Calculated properties

Bi25VO40 (C2), neutral Bi vacancy | r²SCAN | M_tot(with vacancy) − M_tot(pristine) 0.00 Bohr magnetons
Y2SiS (I4_1/amd), Va_S⁰ | r²SCAN | M_tot(with vacancy) − M_tot(pristine) 0.00 Bohr magnetons
AgCuZnSnTe4 (I-4), Va_Cu⁰ | r²SCAN+rVV10 | M_tot(with vacancy) − M_tot(pristine) 0.00 Bohr magnetons
Mn2Pt5Ge (Pbam), neutral Mn vacancy | r²SCAN | M_tot(with vacancy) − M_tot(pristine) 4.8 Bohr magnetons
AgSbBr4 (P2/c), Va_Sb⁰ | r²SCAN+rVV10 | M_tot(with vacancy) − M_tot(pristine) 1 Bohr magnetons
ordered Mg0.25Zn0.75Se (I-42m), Va_Se⁰ | r²SCAN | M_tot(with vacancy) − M_tot(pristine) 0.00 Bohr magnetons
SrPd3O4 (Pm-3n), Va_O⁰ | r²SCAN | M_tot(with vacancy) − M_tot(pristine) 0.00 Bohr magnetons
CaAu4Zn2 (I4/mmm), Va_Zn⁰ | r²SCAN | M_tot(with vacancy) − M_tot(pristine) 0.00 Bohr magnetons
ordered Mg0.8Cd0.2Te (I-4), Va_Te⁰ | r²SCAN+rVV10 | M_tot(with vacancy) − M_tot(pristine) 0.00 Bohr magnetons
ordered Cd0.5Zn0.5S (P-4m2), Va_S⁰ | HSE06 | M_tot(with vacancy) − M_tot(pristine) 0.00 Bohr magnetons
BaCaGa4O8 (Imm2), Va_O⁰ | HSE06 | M_tot(with vacancy) − M_tot(pristine) 0.00 Bohr magnetons
SrZnO2 (Pnma), Va_Zn⁰ | r²SCAN+rVV10 | M_tot(with vacancy) − M_tot(pristine) 1.77 Bohr magnetons
ZnInAsSe (R3m), Va_Se⁰ | r²SCAN | M_tot(with vacancy) − M_tot(pristine) 0.00 Bohr magnetons
CuBe2GaTe4 (I-4), Va_Cu⁰ | r²SCAN | M_tot(with vacancy) − M_tot(pristine) 0.00 Bohr magnetons
Ag2BeSiTe4 (I-4), Va_Ag⁰ | r²SCAN | M_tot(with vacancy) − M_tot(pristine) 0.00 Bohr magnetons
Na2TiTeO6 (R3), Va_O⁰ | HSE06 | M_tot(with vacancy) − M_tot(pristine) 0.00 Bohr magnetons
CdZn3Te4 (P-4m2), neutral Te vacancy | r²SCAN+rVV10 | M_tot(with vacancy) − M_tot(pristine) 0.00 Bohr magnetons
Cu2ZnSiTeS3 (Cm), Va_Te⁰ | HSE06 | M_tot(with vacancy) − M_tot(pristine) 0.00 Bohr magnetons
Fe2CoPt5 (Pbam), Va_Fe⁰ | r²SCAN | M_tot(with vacancy) − M_tot(pristine) -4.21 Bohr magnetons
CuMg2V2O8 (P2_1/c), Va_O⁰ | r²SCAN+U | M_tot(with vacancy) − M_tot(pristine) -2 Bohr magnetons
spinel CdAl2S4 (Fd-3m), Va_S⁰ | r²SCAN+rVV10 | M_tot(with vacancy) − M_tot(pristine) 0.00 Bohr magnetons
monoclinic Cu2SiS3, Va_Cu⁰ | r²SCAN | M_tot(with vacancy) − M_tot(pristine) 0.00 Bohr magnetons
CuSc5Se4 (I4/m), Va_Se⁰ | r²SCAN | M_tot(with vacancy) − M_tot(pristine) 0.00 Bohr magnetons
CuZn2GaTe4 (I-42m), Va_Cu⁰ | r²SCAN | M_tot(with vacancy) − M_tot(pristine) 0.00 Bohr magnetons